formula, space group, case, method, remark, result
α-arsenic tritelluride, #12, point defect Siᵢ, r2SCAN+rVV10, the guest may have taken a host atom's site, "nearest-neighbour Si–As distance, charge state 0 2.38 Å"
CuAu-ordered GaAlAs2, P-4m2, "Si on Ga's site, an ordered alloy", DD-RSH-CAM, -, "nearest-neighbour Si–As distance, charge state +1 2.38 Å; distance of the Si atom from the lattice site, charge +1 0.01 Å"
alpha-arsenic selenide, -, "point defect Si_Se, 4e site, 2-fold As coordination, ⟨d⟩ = 2.43 Å", DD-RSH-CAM, -, "nearest-neighbour Si–As distance, charge state -2 2.40 Å; distance of the Si atom from the lattice site, charge -2 0.68 Å"
B3 aluminum arsenide, -, point defect Siᵢ, DD-RSH-CAM, the guest may have taken a host atom's site, "nearest-neighbour Si–As distance, charge state +4 2.37 Å"